Calculated properties

Within PBEsol+D3(BJ), the (010) surface of Cs2Se (Fdd2) (19.2 Å film) is found to have an electron affinity χ of 0.91 eV.
Within r²SCAN, a slab model of the (001) surface of LiCaAs (around 8 Å in thickness) is found to have an electron affinity χ of 1.69 eV.
Within GGA-PBEsol, the (100) surface of MgGa2GeO6 (C2/c) (8.3 Å film) is found to have an electron affinity χ of 4.86 eV.
Within r²SCAN, a slab model of the (100) surface of Y2Ge3N4O3 (around 8 Å in thickness, indices relative to the ordered structure's axes, outermost N exchanged for As) is found to have an electron affinity χ of 5.09 eV.
Within r²SCAN, the (001) surface plane of KNaZnO2 (C2/c) (film thickness 8.9 Å) is found to have an electron affinity χ of 1.64 eV.
Within HSE, the (110) surface of Tl4ZrTe4 (C2/m) (8.1 Å film) is found to have an electron affinity χ of 3.31 eV.
Within HSE, the (100) surface plane of NaLiTe (P4/nmm) (film thickness 6.7 Å) is found to have an electron affinity χ of 2.69 eV.
The point defect Cl(Br) (next to 3 Na and 3 Sn) in a sheet of sodium tin tribromide (NaSnBr3) (1/12 substitution) was studied in r2SCAN+D3(BJ)+SOC, where its electron affinity χ equals 3.84 eV.
A nanosheet of AuInTe2 (Pccm) (2-layer stack) was studied in HISS, where its electron affinity χ equals 4.09 eV.
The (11-20) surface plane of NaGdSe2 (R-3m) (film thickness 4.1 Å) was studied in HSE, where its electron affinity χ equals 2.51 eV.
Within HSE, the (10-11) surface plane of Tl2CrF6 (P-3m1) (film thickness 10.4 Å) is found to have an electron affinity χ of 6.19 eV.
The (010) surface of Ba2CaIn2Sb4 (C2/m) (5.1 Å film) was studied in r²SCAN, where its electron affinity χ equals 3.36 eV.
The (010) surface plane of MgHgS2 (Pna21) (film thickness 4.1 Å) was studied in r²SCAN, where its electron affinity χ equals 3.73 eV.
The (010) surface plane of BeZnTe2 (Cm) (film thickness 10.3 Å) was studied in HISS, where its electron affinity χ equals 3.24 eV.
The (010) surface of ScNbO4 (C2/c) (15.7 Å film) was studied in HISS (remark: doubtful: the cells may differ in a second way, such as a distortion that only some of them made, so their differences needn't come from the stated change), where its electron affinity χ equals 2.69 eV.
The (001) surface of Ruddlesden-Popper Sr2TiO4 (I4/mmm) (18.8 Å film) was studied in HSEsol, where its electron affinity χ equals 1.63 eV.